First-principles data

F/ZrN(100) with 14.3 F atoms nm⁻² adsorbed on the originally clean surface, removal of one surface atom as NF3(g), 0.84 nm² surface cell by rev-vdW-DF2//r2SCAN+rVV10 (remark: not checked against measurements; a rebuilt layer, which a real surface needn't reach; an upper bound; the slab may be too thin) -> ΔE_removal at the most favorable site found, with any ligands drawn from the surface 11.66 eV
gas-phase addition reaction Rh[MeC(NMe)2](CO)2 + CH4 → RhH[MeC(NMe)2](CH3)(CO)2, Me-amd: N,N'-dimethylacetamidinate by PBE0-D3(BJ)//ωB97X-D3(BJ) (remark: the same calculation in ωB97M-V missed its lab check on activation energies) -> activation enthalpy at 298 K relative to the separated reactants on the singlet surface 158.7 kJ/mol
wurtzite zinc oxide (P63mc), Ag_{Zn}–In_{Zn} complex, charge +1, spin 1/2, about C1 symmetry, nucleus: Zn with 4 O at 1.96 to 1.99 Å, 3.06 Å from the atom with the most spin by HSE06 -> ⁶⁷Zn electric quadrupole coupling e²qQ/h 7.18 MHz, EFG asymmetry parameter η 0.89, spin density integrated over the atom's Voronoi cell 0.004 electrons, integrated s spin density inside the atomic PAW sphere -0.001 electrons, spin-up minus spin-down p occupation in the atom's PAW sphere -0.001 electrons, atomic d spin population ρd (PAW sphere) 0.005 electrons
amorphous HfO2 bearing 6.7 fluorine atoms per square nanometer, O atom (bonded to C, and to 2 Hf of the surface) of intact adsorbed HCOOH, adsorbed at a surface density of 0.84 × 10¹⁴ per cm² by HSE06 ΔSCF on r2SCAN+rVV10 geometries (remark: not checked against measurements; one small patch, and a learned potential made the glass; the surface is metastable, as it has a lower form; at best metastable, as a reacted form is lower; a bond of the surface opens) -> O 1s core-level shift (CLS) from the line of O bound to C in gas-phase HCOOH 0.18 eV
second transition state in the aqueous cleavage of the Zn-O bond of Zn(OH)(H2O)2-OZn(OH)(H2O)2 (a cluster model of an oxide of In, Ga, Zn or Sn, such as IGZO or ITO) by HCl, 3 further explicit waters, etchant at 1 mol/L, its parts already together, a path on which the metal first binds the new group; at this point: Zn-O breaks by ωB97M-V/SMD//B3LYP-D4 -> WBI of the Zn–O bond to the leaving group 0.05, intrinsic atomic orbital (IAO) charge on the Zn center 1.52 e, IAO atomic charge on the departing O atom -1.05 e
bare Co(0001), ordered monolayer of the carboxylic acid C13H10O2 (R-COOH → RCOO* + ½ H2, R = biphenyl-4-yl), 4.76 molecules per nm², 2 per cell by optB88-vdW on rev-vdW-DF2 geometries (remark: not checked against measurements; noisy by about 0.05 eV) -> work function of the surface without the monolayer 5.23 eV
pristine tungsten (110) substrate, surface W atom (bonded to 10 W, and to O of the adsorbate; 0.1 Å above the adsorbate-free surface's top heavy atom) beside intact adsorbed H2O2, adsorbed at a surface density of 0.88 × 10¹⁴ per cm² by RPBE ΔSCF on r2SCAN+rVV10 geometries (remark: its lab check passed, but had no case like this; at best metastable, as a reacted form is lower) -> W 4f7/2 binding energy (referenced to the Fermi level, calibrated to one measured line) 31.39 eV, tungsten 4f7/2 core-electron binding energy shift (ΔCEBE) from the same level in the substrate 0.00 eV
reaction AlH(Cp)* → AlH* + (Cp)* on Al-terminated D023-ZrAl3(110) by harmonic transition-state theory on RPBE//rev-vdW-DF2 -> log10 of the rate constant of the forward reaction in s⁻¹ at 200 °C 7.5, log10 of the rate constant of the forward reaction in s⁻¹ at 300 °C 8.4, log10 of the rate constant of the forward reaction in s⁻¹ at 400 °C 9.0, log10 of the reverse rate coefficient in s⁻¹ per surface site at 300 °C, for unit coverages of the reacting species 9.5
interstitial In in amorphous Ta3N5, charge +1, Fermi level at the gap centre, ⟨lowest-energy site⟩ averaged over the simulation cells by PBEsol on r2SCAN geometries (remark: not checked against measurements; a learned potential made the glass; charge or spin leaves the guest in some cells) -> E_sol (ref. bulk In) -0.62 eV, solution energy with a gas-phase In atom as reference -3.35 eV
pristine copper (100) substrate, C atom (in C5H5; bonded to H and 2 C, and to Cu of the surface; one of 4 alike) of reacted MgCp2 (split into C5H5Mg (on Cu) and C5H5 (on Cu)), adsorbed at a surface density of 0.99 × 10¹⁴ per cm² by PBEsol ΔSCF on r2SCAN+rVV10 geometries (remark: not checked against measurements; other products may be lower) -> core-level C 1s binding-energy shift (relative to C bonded to H, 2 C and Mg in gaseous MgCp2, after adding the adsorbate-free surface's work function) -1.19 eV
zinc-blende indium phosphide (F-43m), point defect P_{In}, charge 0, C3v symmetry, local vibrational mode: the highest of 6, 2-fold degenerate by RPBE at r2SCAN's lattice -> harmonic mode frequency ω (64-site supercell, Brillouin zone sampled at one point) 393 1/cm
iodine transfer from adsorbed SiI2 to the Si-terminated (10-11) surface of hexagonal MoSi2 to form adsorbed SiI by optB88-vdW//rev-vdW-DF2 (remark: not checked against measurements; the surface itself rearranges) -> ΔE_rxn (species adsorbed separately) -0.51 eV
zirconium carbide (Fm-3m), Au diffusion by exchange with a vacancy, on the Zr sublattice, in a pair with one Zr vacancy by r²SCAN -> gold Bader net charge in the minimum-energy state -0.29 e, Au magnetic moment in the lowest-energy configuration 0 μB, relaxation volume Ω_rel of the lowest-energy state -5.3 Å³, nearest gold-carbon separation in the lowest-energy state 2.33 angstrom
CH3C(CH3)NCCH2* on Al/Cu-terminated η2-CuAl(001), Miller indices in the b < c < a setting by RPBE//rev-vdW-DF2 (remark: the same calculation in rev-vdW-DF2 missed its lab check) -> formation energy relative to CH4(g), NH3(g) and H2(g) 6.09 eV
H/InN(000-1), reaction H* → H(g) (desorption of a radical) at a surface N atom, three-quarters of the surface atoms H-terminated, A = 1.30 nm² per cell by rev-vdW-DF2//r2SCAN+rVV10 (remark: not checked against measurements) -> desorption energy 4.78 eV
Ga-Zn-O in the amorphous phase (Ga:Zn at. ratio 1:1), Ga atom (neighbours O at 1.82, 1.87, 1.88, 2.08 and 2.28 Å; nearest metal Zn at 2.90 Å; 2.42 Å from the defect) at interstitial H (charge +1; as a hydroxyl; nearest metals Zn at 2.4 Å, Ga at 2.4 Å, Zn at 2.4 Å, Ga at 2.6 Å and Zn at 3.0 Å) by r2SCAN ΔSCF (remark: not checked against measurements; a learned potential made the glass; without the cell's charged background, about 0.2 eV higher per unit of positive charge) -> XPS chemical shift ΔEb of the Ga 2p level relative to its mean in the defect-free film 0.73 eV
single adsorbed titanium atom on (111)-oriented aluminum strained 3% in biaxial tension by transition-state theory on r2SCAN+rVV10 (remark: not checked against measurements; the prefactor is assumed, and may be tenfold off) -> single-path rate of place exchange between adatom and surface atom at 25 °C 3700 s⁻¹, single-path rate of place exchange between adatom and surface atom at 100 °C 230000 s⁻¹, single-path rate of place exchange between adatom and surface atom at 250 °C 2.7e+07 s⁻¹, single-path rate of place exchange between adatom and surface atom at 400 °C 3.7e+08 s⁻¹
O/Mg(0001) (single adatom) by r2SCAN+rVV10 (remark: not checked against measurements) -> energy change on adsorbing an isolated atom on the surface (negative if bound) -7.482 eV
amorphous phase of In-Ga-Zn-O with 2:3:1 cation stoichiometry, Ga atom (bonded to 5 O; to 4 O without the defect; 3.92 Å from the defect) at interstitial H (charge -1; as a hydroxyl; nearest metals Zn at 2.3 Å, Zn at 2.4 Å, In at 2.6 Å, Ga at 2.6 Å and Ga at 2.7 Å) by HSE06 on r2SCAN geometries (remark: such values missed their lab check; a learned potential made the glass; metals trap two of the electrons, and in HSE06 such forms are almost never as stable as charge +1; includes a lasting rearrangement of the glass; the sign means little, as η is near 1) -> ⁷¹Ga quadrupolar coupling constant C_Q -16.3 MHz
vanadium nitride (P-6m2), Ir diffusion by exchange with a vacancy, on the N sublattice, in a pair with one N vacancy by r²SCAN -> q_Bader(Ir) at the transition state -0.99 e, local magnetic moment on Ir in the transition state 0 μB, defect relaxation volume in the saddle-point configuration 19.5 Å³, shortest Ir–V separation in the transition-state geometry 2.19 angstrom, shortest Ir–N separation in the transition-state geometry 2.27 angstrom
amorphous In-Ga-Zn oxide (In:Ga:Zn = 3:2:1), O atom (bonded to 3 In and 1 Ga; 3.27 Å from the defect) at an O vacancy holding one H (charge -1; as H on metal; the missing O was bonded to 1 In, 2 Ga and 1 Zn; nearest metals Ga at 1.8 Å, In at 1.9 Å, Ga at 2.3 Å, Zn at 2.3 Å and Ga at 3.5 Å) by LAK on r2SCAN geometries (remark: such values missed their lab check; a learned potential made the glass; metals trap two of the electrons, and in HSE06 such forms are almost never as stable as charge +1) -> C_Q(¹⁷O) 2.57 MHz
cyclo[C(O)CCHCHCCCH2CH2] surface species on iridium (100) by rev-vdW-DF2 -> net charge of the adsorbed species by Bader analysis -0.93 e, ΔWF on adsorption, 1.19 nm² per adsorbate -1.14 eV, highest-frequency harmonic mode of the adsorbate 3054 1/cm
bare GaN(10-10) surface, recoil ejection of Ga from the surface, Ga atom 0.82 Å below the topmost atom, with 4 Ga-N bonds to the surface, recoil along the outward surface normal, 0.99 nm² cell, 0 K by r2SCAN molecular dynamics (remark: not checked against measurements; from the kinematics of one elastic head-on hit from behind, so not a sputtering threshold) -> min. He ion impact energy for threshold recoil 67.1 eV, min. Ne ion impact energy for threshold recoil 19.8 eV, min. Ar ion impact energy for threshold recoil 14.9 eV, min. Kr ion impact energy for threshold recoil 13.9 eV, min. Xe ion impact energy for threshold recoil 15.2 eV, electron energy Ee required to produce the threshold recoil in a head-on elastic collision 331 keV
the gas-phase protolysis SiH2Cl2 + HBr → SiH2BrCl + HCl by PBE0-D3(BJ)//ωB97X-D3(BJ) -> enthalpy of reaction at 298 K 3.6 kJ/mol
unbroken Si-O bond near the SiO2-on-4H-SiC(11-20) interface, 0.2 Å into the 4H-SiC from interface 1, total charge 0, reaction: Si-O + H2 → Si-H + H-O by RPBE + transition-state theory with a kT/h prefactor (remark: one path at one site in one model; not checked against measurements) -> decadic logarithm of the forward rate constant in 1/s, corrected for zero-point energy, at 125 °C -29.1, decadic logarithm of the forward rate constant in 1/s, corrected for zero-point energy, at 400 °C -11.7, zero-point-corrected log10 of the reverse reaction rate in s⁻¹ at 125 °C -4.0, zero-point-corrected log10 of the reverse reaction rate in s⁻¹ at 400 °C 3.2
Si0.5Ge0.5(100) with all dimers as OH–Si–Ge–H, alternating in orientation along the row, surface Si atom (bonded to O, Si and Ge, and to C of the adsorbate; 1.5 Å below the adsorbate-free surface's top heavy atom) beside reacted CO (inserted into a surface Ge-Si bond), adsorbed at a surface density of 0.82 × 10¹⁴ per cm² by r2SCAN ΔSCF on r2SCAN+rVV10 geometries (remark: one random arrangement of the alloy; other products may be lower) -> Si 2p3/2 core-level binding energy (CLBE, from the surface's pre-adsorption vacuum level, aligned to one measured peak) 104.49 eV, silicon 2p3/2 core-electron binding energy shift (ΔCEBE) from the same level in the substrate 0.85 eV, initial-state Si 2p3/2 chemical shift referenced to the substrate signal 0.32 eV, final-state (screening) contribution to the Si 2p3/2 binding energy shift from the substrate line 0.53 eV
macedonite (PTO), point defect C_{O}, Wyckoff position 2c, 2-fold coordinated by Ti, mean distance 1.97 Å, elemental reservoirs by rev-vdW-DF2 with HSE06 band edges (remark: not checked against measurements) -> defect formation enthalpy with the Fermi energy at midgap 6.80 eV, favoured charge state with the Fermi energy at the middle of the band gap 4 e
reaction Co(iPr-amd)2* + H* → Co(iPr-amd)* + HiPr-amd* on Co/Si-terminated CoSi2(110), HiPr-amd: N,N'-diisopropylacetamidine, iPr-amd: N,N'-diisopropylacetamidinate by harmonic transition-state theory on RPBE//rev-vdW-DF2 (remark: the saddle is only one stage's, and another may be higher; the barrier may be far too high, as the path may not begin at the reactant's lowest pose; DFT didn't follow the whole path) -> common logarithm of the rate constant of the forward reaction in s⁻¹ per site, at 200 °C and unit coverages 6.8, common logarithm of the rate constant of the forward reaction in s⁻¹ per site, at 300 °C and unit coverages 7.8, common logarithm of the rate constant of the forward reaction in s⁻¹ per site, at 400 °C and unit coverages 8.6, log10 of the reverse rate coefficient in s⁻¹ per surface site at 300 °C, for unit coverages of the reacting species -18.4
a 6-atom Ti cluster on Ag(111) by r2SCAN+rVV10 (remark: this method missed its lab check; reactions weren't searched for, so a lower one may exist) -> energy of the surface-bond-breaking configuration relative to the lowest-energy intact configuration -1.09 eV
clean α-Al2O3(1-102), C atom (bonded to 3 H and C; one of 2 alike) of intact adsorbed acetylacetone (enol), adsorbed at a surface density of 0.82 × 10¹⁴ per cm² by r2SCAN+rVV10 (remark: at best metastable, as a reacted form is lower) -> bond distance R(C–H) 1.09 angstrom, length of the C–C bond 1.47 angstrom, vertical position with respect to the top non-H surface atom prior to adsorption 3.0 angstrom
an extra Co atom in amorphous SiOₓ with x = 1.75, charge -1, mean over cells' lowest sites by r²SCAN (remark: the glass is a bond-switching model) -> total spin magnetic moment 1 μB
interstitial O in amorphous In-Zn oxide (In:Zn = 5:1), at a site where it rests at charge 0 as a peroxide ion, with O bonded to Zn at 1.95 Å, In at 2.36 Å, and O bonded to Zn at 2.12 Å, In at 2.15 Å, Fermi level at the conduction band minimum, against ½O2 by HSE06 (remark: a learned potential made the glass; not checked against measurements, and a related check on crystals missed; a single hole may be bound too weakly; one site in one model; includes a lasting rearrangement of the glass) -> defect formation energy, q = -1 0.57 eV